Relaxed structures from a DFT study of interstitial O near the interface of SiO2 on Si3N4

They can include metastable forms and reference structures, such as a clean host or a free molecule. Learned potentials proposed many of the starting structures, and made any amorphous part.

A periodic cell (H11N81O76Si97), relaxed in r2SCAN:
265
Lattice="11.3 0 0 0 11.3 0 0.0291 0.0511 25.4063" pbc="T T T"
O 8.529 6.399 0.087
O 6.167 10.12 0.088
Si 6.878 8.656 0.207
N 10.63 7.973 0.337
Si 3.192 9.699 0.317
O 10.617 10.691 0.285
N 1.71 6.453 0.357
Si 9.606 2.207 0.645
O 5.047 5.906 0.767
N 4.161 8.328 0.822
O 11.076 2.842 0.877
N 1.655 9.231 0.889
Si 6.152 4.749 1.042
Si 1.176 1.991 1.054
O 10.453 5.339 1.108
Si 9.698 6.787 1.144
N 3.738 11.129 1.103
N 8.305 3.068 1.287
Si 3.506 3.828 1.336
Si 5.475 10.905 1.279
N 6.278 1.005 1.628
O 2.543 2.574 1.703
N 5.114 3.475 1.696
N 9.263 0.831 1.812
N 6.629 7.975 1.797
Si 10.655 11.14 1.888
Si 1.609 6.101 1.993
Si 7.785 1.568 2.085
N 0.16 5.176 2.091
N 0.722 0.871 2.242
N 2.852 4.985 2.396
N 7.15 5.262 2.38
Si 5.028 8.403 2.363
Si 1.296 9.159 2.585
Si 5.534 2.136 2.726
Si 8.074 3.874 2.792
N 9.146 7.122 2.811
N 10.976 9.755 2.834
N 5.191 10.038 2.799
Si 7.378 6.913 2.918
H 10.246 9.055 2.92
Si 3.742 10.998 2.895
N 1.458 7.506 3.088
N 7.09 2.535 3.415
H 3.7 6.785 3.436
N 2.383 10.138 3.527
N 4.313 1.25 3.634
Si 11.043 4.499 3.587
N 4.409 7.462 3.681
N 9.521 3.781 3.758
Si 0.766 1.642 3.866
N 0.962 3.358 3.886
Si 2.454 4.21 3.878
H 9.784 1.859 4.098
N 10.5 1.236 4.442
Si 9.671 6.706 4.448
N 6.832 7.37 4.554
N 11.164 5.967 4.651
Si 1.354 6.883 4.744
N 2.424 5.631 4.77
N 2.005 1.083 4.943
N 3.504 3.498 5.028
N 8.443 5.542 5.031
Si 3.56 1.83 5.128
Si 1.917 10.663 5.119
H 7.439 2.423 5.197
Si 5.255 7.189 5.152
Si 9.015 4.015 5.463
N 0.343 10.366 5.677
Si 10.3 0.271 5.774
N 9.287 7.761 5.788
Si 7.81 6.826 5.881
N 8.074 2.688 5.963
Si 3.337 4.962 5.99
N 4.894 5.648 6.024
N 1.865 7.671 6.229
N 3.096 10.1 6.258
N 8.932 10.652 6.266
H 10.714 5.136 6.445
H 5.574 10.636 6.432
N 5.087 8.243 6.559
N 4.205 1.494 6.705
N 10.096 4.375 6.704
Si 3.376 8.484 6.81
Si 9.314 9.048 6.866
Si 4.304 11.092 6.985
N 10.748 0.823 7.306
N 2.311 5.148 7.4
Si 5.826 5.244 7.429
N 7.047 6.521 7.371
Si 0.372 10.61 7.383
Si 7.481 2.457 7.553
N 6.078 3.514 7.653
N 7.727 9.123 7.739
Si 1.843 6.767 7.761
Si 6.362 8.098 7.85
Si 8.008 10.861 7.753
N 6.822 0.836 7.925
N 10.771 9.252 7.945
N 1.646 0.189 8.15
Si 4.687 2.525 8.098
N 0.583 3.147 8.245
Si 10.246 3.787 8.263
N 3.185 7.663 8.341
Si 0.542 1.479 8.397
N 8.941 2.685 8.506
Si 1.962 4.036 8.641
N 4.234 10.814 8.714
N 3.272 3.058 8.89
N 4.944 5.521 8.853
N 0.591 6.921 8.956
Si 5.683 0.349 9.245
N 8.908 11.136 9.193
Si 0.24 8.579 9.305
Si 4.325 6.989 9.447
Si 2.607 10.945 9.442
N 5.649 8.116 9.465
Si 9.422 1.44 9.59
N 10.224 4.828 9.625
H 5.315 4.959 9.612
N 5.115 1.838 9.72
N 1.695 9.527 9.871
N 11.107 1.264 9.967
N 1.709 4.796 10.18
H 9.386 4.781 10.187
Si 0.251 5.714 10.226
N 6.494 10.623 10.296
Si 3.582 2.275 10.43
N 2.428 0.971 10.68
Si 8.077 11.155 10.68
Si 5.882 9.12 10.842
N 10.899 8.668 10.896
N 8.449 1.56 10.98
N 3.871 6.48 11.038
H 8.794 7.026 11.067
Si 0.661 0.855 11.374
Si 2.933 5.006 11.359
Si 1.169 9.202 11.47
N 3.681 3.464 11.719
Si 9.974 7.527 11.785
N 11.171 6.237 11.857
O 7.047 8.733 11.943
N 4.472 9.176 11.901
N 8.718 10.744 12.244
Si 3.766 7.639 12.313
N 0.942 10.668 12.28
N 2.038 8.005 12.401
Si 9.091 1.163 12.495
N 10.792 1.598 12.594
O 2.242 5.407 12.788
O 5.612 4.75 12.938
Si 1.159 6.605 12.946
Si 7.435 9.944 13.006
N 6.091 11.077 13.023
Si 4.535 3.545 13.263
N 9.624 8.158 13.339
Si 4.611 10.258 13.301
H 10.194 8.977 13.531
O 3.264 11.145 13.506
O 5.417 2.255 13.607
O 8.05 1.638 13.674
N 4.655 7.065 13.755
Si 1.705 10.757 13.799
Si 6.01 5.976 13.921
O 7.462 6.761 13.907
Si 6.515 1.153 13.957
Si 0.118 1.901 14.133
O 1.19 3.101 14.189
O 0.848 6.879 14.525
Si 8.414 7.957 14.532
O 0.923 0.578 14.626
O 3.604 3.76 14.622
O 1.535 9.432 14.676
N 7.565 9.456 14.655
N 4.841 9.57 14.892
O 10.252 2.197 15.191
Si 4.517 7.942 15.242
O 6.187 5.178 15.335
Si 2.243 3.318 15.419
O 6.395 0.544 15.471
Si 1.536 8.028 15.462
Si 6.28 10.205 15.636
O 3.055 7.641 15.849
O 9.106 7.804 15.982
O 2.414 1.9 16.243
O 5.654 7.444 16.316
O 1.524 4.395 16.455
Si 6.329 6.007 16.714
Si 10.222 2.028 16.791
O 10.497 5.826 16.813
O 0.796 8.26 16.87
O 8.723 1.612 17.156
Si 9.297 6.816 17.243
O 0.059 0.993 17.261
O 7.823 6.118 17.338
O 6.147 9.994 17.251
Si 1.667 0.929 17.364
Si 0.202 4.7 17.395
O 10.571 3.4 17.532
O 1.942 10.606 17.466
O 5.437 5.208 17.755
Si 1.164 9.297 18.075
O 4.642 2.86 18.348
Si 7.945 1.863 18.541
O 7.235 3.32 18.583
Si 5.816 10.83 18.608
O 4.359 0.223 18.719
O 6.82 0.761 18.704
O 2.229 1.609 18.728
Si 5.757 3.976 18.734
O 9.658 7.533 18.667
O 11.028 9.762 18.675
O 0.555 5.143 18.895
Si 3.8 1.699 19.107
O 2.002 8.456 19.202
Si 9.949 8.896 19.521
O 9.021 1.605 19.712
O 8.524 9.615 19.748
O 6.002 9.919 19.941
O 3.687 6.544 20.108
O 5.679 4.685 20.181
Si 0.686 5.001 20.499
Si 2.409 7.495 20.46
O 3.908 2.167 20.648
O 1.793 3.84 20.7
Si 7.351 9.904 20.844
O 1.217 6.481 20.944
Si 4.717 5.673 21.029
O 10.6 8.826 21.02
Si 8.966 1.069 21.237
O 10.62 4.561 21.306
O 7.684 0.075 21.491
O 10.271 0.16 21.542
Si 3.088 3.278 21.488
O 2.837 8.447 21.713
O 5.55 6.736 21.886
O 3.921 4.595 21.953
O 7.234 8.766 21.993
O 8.933 2.462 22.073
Si 10.837 10.049 22.091
O 1.117 10.294 22.37
Si 10.018 3.602 22.508
O 2.616 2.465 22.774
Si 6.684 7.445 22.776
O 7.854 6.337 22.98
Si 2.159 9.203 22.965
O 11.239 2.709 23.065
O 10.073 9.599 23.441
Si 1.395 2.939 23.691
O 9.329 4.435 23.732
O 1.444 4.621 23.738
O 1.231 8.15 23.789
O 3.647 6.558 24.036
O 3.197 9.804 24.07
Si 8.16 5.418 24.287
N 6.123 7.785 24.364
Si 2.507 5.51 24.592
H 9.438 1.793 24.682
O 1.575 1.875 24.905
O 6.879 4.646 24.95
Si 9.95 9.435 25.036
Si 4.718 7.158 25.134
O 3.333 4.254 25.205
Si 1.01 7.986 25.381
O 8.417 9.175 25.386

A periodic cell (H11N81O76Si97), relaxed in r2SCAN:
265
Lattice="11.3 0 0 0 11.3 0 0.0291 0.0511 25.4063" pbc="T T T"
O 6.256 10.184 0.166
N 1.729 6.466 0.341
Si 6.826 8.666 0.276
Si 3.155 9.758 0.322
O 10.447 10.609 0.308
N 10.659 7.874 0.422
O 8.812 6.024 0.507
Si 9.56 2.292 0.654
O 11.023 2.97 0.904
O 4.85 6.018 0.939
N 4.132 8.419 0.852
N 1.609 9.278 0.865
Si 1.078 2.026 1.014
N 3.708 11.18 1.097
Si 5.96 4.884 1.244
N 8.247 3.143 1.296
Si 5.444 10.959 1.293
Si 3.384 3.834 1.357
Si 9.939 6.675 1.461
N 6.185 1.1 1.613
O 2.477 2.53 1.65
N 9.187 0.895 1.809
N 4.979 3.565 1.837
N 6.593 8.011 1.868
Si 10.543 11.151 1.871
N 11.12 5.532 2.006
Si 1.448 6.145 1.966
Si 7.708 1.636 2.065
N 0.604 0.903 2.193
N 2.61 4.963 2.353
Si 4.986 8.461 2.404
N 7.022 5.321 2.533
Si 1.236 9.209 2.567
Si 5.454 2.184 2.766
Si 7.975 3.922 2.82
N 10.915 9.795 2.843
N 5.153 10.104 2.816
Si 3.692 11.047 2.893
Si 7.354 6.975 3.006
N 9.107 7.159 2.961
H 10.2 9.088 2.984
N 1.415 7.559 3.077
N 7.024 2.567 3.425
Si 10.919 4.629 3.458
H 3.589 6.921 3.495
N 2.321 10.196 3.504
N 4.24 1.284 3.653
N 9.432 3.865 3.748
N 4.368 7.523 3.72
Si 0.646 1.702 3.817
N 0.813 3.435 3.756
Si 2.312 4.259 3.88
H 9.651 1.828 4.08
N 10.408 1.271 4.443
Si 9.624 6.73 4.583
N 6.794 7.418 4.633
N 2.385 5.693 4.748
N 11.125 6 4.655
Si 1.301 6.936 4.734
N 1.893 1.147 4.904
N 3.368 3.534 5.016
Si 3.457 1.871 5.122
Si 1.843 10.718 5.097
H 7.377 2.458 5.224
N 8.404 5.564 5.16
Si 5.206 7.23 5.189
Si 8.991 4.021 5.473
N 0.282 10.397 5.678
Si 10.243 0.305 5.786
N 9.243 7.776 5.902
N 8.034 2.703 5.976
Si 3.272 5.001 5.976
N 4.835 5.674 6.036
Si 7.753 6.855 5.967
N 1.806 7.711 6.229
N 3.037 10.147 6.229
N 8.884 10.677 6.292
H 10.844 4.964 6.374
H 5.525 10.687 6.387
N 5.024 8.288 6.587
N 4.134 1.534 6.687
N 10.156 4.275 6.659
Si 3.31 8.531 6.814
Si 9.264 9.087 6.933
Si 4.257 11.129 6.954
N 10.711 0.855 7.314
N 2.239 5.172 7.385
N 6.965 6.559 7.436
Si 0.328 10.638 7.384
Si 5.758 5.272 7.45
Si 7.44 2.486 7.567
N 6.033 3.543 7.658
Si 1.785 6.795 7.755
N 7.66 9.166 7.777
Si 7.949 10.901 7.763
N 6.764 0.867 7.922
Si 6.29 8.143 7.882
N 10.732 9.295 7.98
Si 4.645 2.546 8.087
N 1.605 0.201 8.154
N 0.56 3.152 8.291
Si 10.226 3.788 8.257
N 3.126 7.688 8.339
Si 0.504 1.488 8.42
N 8.896 2.712 8.529
Si 1.93 4.061 8.644
N 4.196 10.833 8.685
N 3.238 3.083 8.883
N 4.86 5.538 8.863
N 0.549 6.95 8.964
Si 5.636 0.362 9.239
N 8.846 11.178 9.203
Si 0.219 8.608 9.323
Si 2.579 10.96 9.436
Si 4.259 7.014 9.456
N 5.576 8.148 9.488
Si 9.38 1.469 9.621
N 10.197 4.847 9.607
H 5.229 4.979 9.625
N 5.074 1.853 9.707
N 1.682 9.543 9.883
N 11.068 1.258 9.988
H 9.333 4.856 10.129
N 1.685 4.822 10.183
Si 0.222 5.731 10.224
N 6.437 10.648 10.314
Si 3.551 2.294 10.417
N 2.402 0.986 10.675
Si 8.024 11.177 10.693
N 10.894 8.689 10.916
Si 5.836 9.139 10.863
N 8.419 1.575 11.023
N 3.838 6.491 11.05
H 8.783 7.058 11.066
Si 0.647 0.846 11.384
Si 2.909 5.015 11.366
Si 1.173 9.204 11.485
N 3.691 3.483 11.698
Si 9.966 7.544 11.789
N 11.147 6.244 11.86
O 7.015 8.725 11.94
N 4.44 9.183 11.935
N 8.693 10.727 12.233
Si 3.754 7.633 12.333
N 0.965 10.667 12.301
N 2.023 7.995 12.416
Si 9.085 1.134 12.518
N 10.777 1.561 12.613
O 2.213 5.394 12.8
O 5.67 4.752 12.878
Si 1.137 6.6 12.954
Si 7.427 9.917 13.012
N 6.086 11.05 13.058
Si 4.603 3.539 13.205
N 9.633 8.175 13.344
Si 4.598 10.248 13.342
O 5.491 2.251 13.549
H 10.193 9.003 13.525
O 3.263 11.153 13.569
O 8.089 1.573 13.748
N 4.676 7.037 13.749
Si 1.704 10.734 13.834
Si 6.046 5.961 13.89
O 7.492 6.758 13.9
Si 6.532 1.123 13.985
O 1.373 2.915 14.02
Si 0.162 1.859 14.124
O 0.834 6.869 14.537
Si 8.439 7.949 14.543
O 3.698 3.736 14.576
O 0.851 0.494 14.679
O 1.581 9.395 14.696
N 7.575 9.435 14.663
N 4.844 9.525 14.915
O 10.409 2.35 15.226
Si 4.538 7.887 15.25
Si 2.332 3.227 15.304
O 6.235 5.136 15.287
O 6.373 0.514 15.5
Si 1.56 7.992 15.477
Si 6.286 10.166 15.644
O 3.075 7.569 15.845
O 9.151 7.779 15.982
O 2.487 1.849 16.206
O 1.534 4.328 16.227
O 5.674 7.369 16.316
Si 6.383 5.937 16.682
Si 10.338 2.068 16.814
O 10.562 5.785 16.789
O 0.854 8.227 16.903
O 8.824 1.628 17.087
Si 9.355 6.765 17.223
O 6.184 9.896 17.248
O 0.145 0.997 17.279
Si 0.334 4.68 17.283
O 7.883 6.058 17.297
Si 1.754 0.902 17.362
O 2 10.575 17.479
O 10.707 3.405 17.621
O 5.534 5.094 17.723
Si 1.26 9.254 18.107
O 4.762 2.782 18.392
Si 8.04 1.759 18.485
O 6.91 0.659 18.617
O 7.352 3.222 18.609
Si 5.892 10.736 18.61
O 4.443 0.137 18.745
O 2.349 1.574 18.719
Si 5.883 3.901 18.738
O 1 5.159 18.662
O 9.725 7.457 18.657
O 11.131 9.675 18.756
Si 3.913 1.621 19.136
O 2.175 8.43 19.193
O 9.138 1.388 19.605
Si 10.029 8.787 19.557
O 8.602 9.499 19.808
O 6.086 9.826 19.944
O 5.844 4.654 20.163
O 3.918 6.563 20.186
Si 1.008 4.931 20.257
Si 2.586 7.471 20.455
O 2.116 3.808 20.598
O 4.069 2.04 20.693
O 10.882 4.347 20.799
O 1.407 6.401 20.841
Si 7.414 9.819 20.879
Si 4.925 5.626 21.071
O 10.662 8.667 21.06
Si 9.045 0.937 21.155
Si 3.316 3.219 21.509
O 7.718 11.326 21.46
O 10.291 11.296 21.542
O 2.921 8.418 21.738
O 9.103 2.395 21.874
Si 10.305 3.471 22.047
O 4.146 4.529 21.984
O 5.817 6.591 21.979
O 7.293 8.739 22.086
Si 10.872 9.905 22.121
O 1.145 10.232 22.351
O 0.18 2.599 22.709
O 2.808 2.48 22.831
Si 6.786 7.436 22.939
O 9.823 4.7 23.025
Si 2.2 9.173 22.965
O 8.011 6.475 23.404
O 10.13 9.456 23.482
Si 1.475 2.921 23.599
O 1.475 4.598 23.696
O 1.257 8.127 23.781
O 3.651 6.556 24.039
O 8.976 4.128 24.078
O 3.203 9.819 24.075
N 6.048 7.812 24.446
Si 8.111 5.423 24.634
Si 2.505 5.505 24.583
H 9.49 1.789 24.713
O 1.434 1.895 24.853
Si 9.915 9.285 25.072
O 3.33 4.256 25.215
O 6.698 4.842 25.168
Si 4.635 7.204 25.192
O 8.386 8.931 25.321
Si 1.019 7.99 25.372

A periodic cell (H11N81O76Si97, charge +1, net moment 1 μB), relaxed in r2SCAN:
265
Lattice="11.3 0 0 0 11.3 0 0.0291 0.0511 25.4063" pbc="T T T"
O 8.395 9.078 0.004
O 8.571 6.34 0.107
O 6.18 10.129 0.078
Si 6.866 8.658 0.201
N 10.637 7.986 0.321
Si 3.198 9.71 0.302
O 10.596 10.694 0.276
N 1.691 6.443 0.362
Si 9.665 2.272 0.695
O 5.033 5.906 0.771
N 4.154 8.329 0.82
N 1.659 9.238 0.882
O 11.125 2.941 1.001
Si 6.157 4.764 1.041
Si 1.191 2.001 1.064
Si 9.674 6.868 1.145
N 3.747 11.137 1.093
N 8.331 3.108 1.296
Si 3.527 3.814 1.304
O 10.498 5.41 1.262
Si 5.486 10.915 1.268
N 6.294 1.015 1.616
O 2.578 2.557 1.689
N 5.127 3.481 1.693
N 9.291 0.875 1.818
N 6.618 7.977 1.792
Si 10.654 11.145 1.872
Si 1.706 6.176 2.006
Si 7.799 1.592 2.067
N 0.734 0.858 2.225
N 0.149 5.265 2.18
N 2.828 4.957 2.365
N 7.145 5.277 2.39
Si 5.023 8.413 2.361
Si 1.301 9.192 2.575
Si 5.544 2.138 2.722
Si 8.066 3.891 2.81
N 9.13 7.162 2.805
N 10.977 9.764 2.824
N 5.2 10.047 2.789
Si 7.359 6.929 2.924
H 10.245 9.073 2.944
Si 3.752 11.006 2.887
N 1.47 7.528 3.087
N 7.096 2.542 3.408
H 3.729 6.771 3.452
N 2.394 10.144 3.521
N 4.322 1.254 3.626
Si 11.043 4.45 3.686
N 4.411 7.474 3.687
N 0.977 3.333 3.85
N 9.518 3.776 3.78
Si 0.773 1.606 3.859
Si 2.467 4.192 3.867
H 9.784 1.834 4.09
N 10.508 1.225 4.439
Si 9.652 6.721 4.435
N 11.164 5.978 4.591
N 6.834 7.389 4.559
N 2.42 5.619 4.745
Si 1.376 6.892 4.749
N 2.016 1.075 4.935
N 3.508 3.494 5.018
N 8.438 5.553 5.01
Si 3.572 1.823 5.128
Si 1.928 10.655 5.125
H 7.455 2.408 5.2
Si 5.259 7.2 5.164
Si 8.994 4.031 5.488
N 0.351 10.357 5.671
Si 10.304 0.258 5.774
N 9.304 7.751 5.79
Si 7.81 6.834 5.884
N 8.079 2.688 5.968
Si 3.337 4.962 5.985
N 4.892 5.65 6.013
N 1.871 7.662 6.225
N 3.104 10.091 6.255
N 8.936 10.642 6.26
H 5.579 10.633 6.419
H 10.559 5.288 6.568
N 5.092 8.243 6.568
N 4.211 1.49 6.697
N 10.05 4.433 6.737
Si 3.384 8.482 6.823
Si 9.324 9.046 6.873
Si 4.313 11.086 6.984
N 10.754 0.816 7.299
N 2.307 5.141 7.384
Si 5.824 5.237 7.426
N 7.048 6.513 7.366
Si 0.38 10.605 7.383
Si 7.48 2.448 7.561
N 6.077 3.508 7.644
N 7.734 9.112 7.733
Si 1.845 6.758 7.767
Si 8.011 10.855 7.755
N 6.823 0.829 7.92
Si 6.368 8.091 7.863
N 10.779 9.243 7.938
N 1.652 0.187 8.142
Si 4.686 2.52 8.099
N 0.575 3.147 8.223
Si 10.24 3.786 8.281
N 3.187 7.653 8.34
Si 0.544 1.476 8.395
N 8.946 2.672 8.502
Si 1.958 4.029 8.635
N 4.237 10.807 8.708
N 4.941 5.515 8.846
N 3.266 3.049 8.88
N 0.584 6.911 8.946
Si 5.684 0.341 9.246
N 8.912 11.126 9.19
Si 0.241 8.573 9.308
Si 2.607 10.94 9.441
Si 4.328 6.981 9.454
N 5.653 8.108 9.467
Si 9.425 1.43 9.594
N 10.221 4.822 9.638
H 5.307 4.949 9.604
N 5.114 1.833 9.712
N 1.695 9.521 9.864
N 11.111 1.262 9.961
N 1.712 4.794 10.169
H 9.397 4.759 10.219
Si 0.252 5.709 10.232
N 6.498 10.613 10.288
Si 3.581 2.27 10.429
N 2.429 0.966 10.672
Si 8.08 11.144 10.682
Si 5.884 9.114 10.849
N 10.901 8.661 10.893
N 8.45 1.551 10.977
N 3.873 6.473 11.037
H 8.796 7.021 11.064
Si 0.66 0.85 11.376
Si 2.935 5 11.358
Si 1.173 9.196 11.469
N 3.683 3.459 11.712
Si 9.972 7.522 11.787
N 11.173 6.234 11.856
O 7.053 8.727 11.941
N 4.472 9.17 11.897
N 8.722 10.737 12.242
Si 3.768 7.633 12.316
N 0.946 10.663 12.274
N 2.04 7.997 12.395
Si 9.092 1.156 12.496
N 10.793 1.593 12.589
O 2.24 5.398 12.783
O 5.611 4.747 12.934
Si 1.161 6.599 12.947
Si 7.439 9.936 13.009
N 6.094 11.069 13.017
Si 4.538 3.539 13.262
N 9.623 8.152 13.339
Si 4.613 10.255 13.301
H 10.2 8.963 13.541
O 3.265 11.143 13.498
O 5.42 2.247 13.595
O 8.052 1.632 13.672
N 4.653 7.059 13.754
Si 1.708 10.753 13.797
Si 6.009 5.968 13.922
O 7.46 6.754 13.906
Si 6.516 1.146 13.954
Si 0.12 1.897 14.13
O 1.197 3.093 14.177
O 0.85 6.874 14.523
Si 8.412 7.949 14.534
O 0.92 0.571 14.621
O 3.607 3.752 14.616
O 1.541 9.424 14.668
N 7.564 9.449 14.656
N 4.84 9.565 14.888
O 10.254 2.2 15.185
Si 4.516 7.937 15.242
O 6.181 5.171 15.335
Si 2.244 3.312 15.412
O 6.393 0.538 15.467
Si 1.537 8.024 15.46
Si 6.278 10.2 15.636
O 3.055 7.636 15.851
O 9.106 7.797 15.982
O 2.412 1.895 16.239
O 5.656 7.44 16.312
O 1.524 4.39 16.444
Si 6.328 6.002 16.713
Si 10.22 2.027 16.786
O 10.5 5.822 16.814
O 0.793 8.259 16.865
O 8.719 1.613 17.147
Si 9.296 6.808 17.241
O 6.138 9.989 17.249
O 0.054 0.987 17.254
O 7.822 6.109 17.337
Si 1.662 0.926 17.36
Si 0.206 4.694 17.387
O 10.574 3.395 17.532
O 1.941 10.604 17.464
O 5.434 5.209 17.76
Si 1.16 9.298 18.068
O 4.632 2.86 18.357
Si 7.938 1.861 18.53
O 7.228 3.316 18.58
Si 5.808 10.828 18.604
O 4.352 0.222 18.724
O 6.818 0.754 18.701
O 2.219 1.609 18.726
Si 5.752 3.973 18.733
O 9.656 7.525 18.667
O 11.025 9.76 18.671
O 0.573 5.135 18.887
Si 3.789 1.696 19.108
O 1.997 8.454 19.197
Si 9.946 8.891 19.511
O 9.015 1.606 19.704
O 8.522 9.609 19.75
O 5.995 9.915 19.938
O 3.691 6.547 20.109
O 5.674 4.676 20.186
Si 2.406 7.494 20.448
Si 0.679 5.002 20.489
O 3.889 2.159 20.655
O 1.769 3.83 20.73
Si 7.344 9.903 20.836
O 1.218 6.478 20.942
Si 4.713 5.666 21.026
O 10.6 8.827 21.014
Si 8.953 1.069 21.225
O 10.599 4.576 21.288
O 7.678 0.071 21.49
O 10.264 0.169 21.541
Si 3.08 3.275 21.492
O 2.834 8.449 21.705
O 5.55 6.717 21.901
O 3.907 4.599 21.956
O 7.224 8.769 21.995
O 8.915 2.463 22.067
Si 10.829 10.054 22.074
O 1.105 10.297 22.379
Si 10.004 3.603 22.475
O 2.625 2.478 22.802
Si 6.684 7.445 22.768
Si 2.158 9.207 22.949
O 11.233 2.713 23.024
O 7.868 6.353 22.994
O 10.055 9.601 23.427
Si 1.373 2.943 23.672
O 9.335 4.426 23.729
O 1.413 4.627 23.757
O 1.239 8.146 23.783
O 3.634 6.566 24.043
O 3.196 9.806 24.061
Si 8.165 5.407 24.275
N 6.123 7.779 24.366
Si 2.502 5.507 24.578
H 9.591 1.867 24.721
O 1.499 1.886 24.905
O 6.876 4.658 24.95
Si 9.94 9.444 25.013
Si 4.716 7.16 25.13
O 3.336 4.252 25.183
Si 1.016 7.997 25.368
